Simulation summary

[DD-PBE0 on HSE06 geometries] magnesium monoxide (MgO), Ag_Mg, charge +1, spin 1, about Oh symmetry: combined contribution of all silver atoms to the net spin magnetisation = 0.81 electrons, combined contribution of all magnesium atoms to the net spin magnetisation = 0.00 electrons, combined contribution of all oxygen atoms to the net spin magnetisation = 1.19 electrons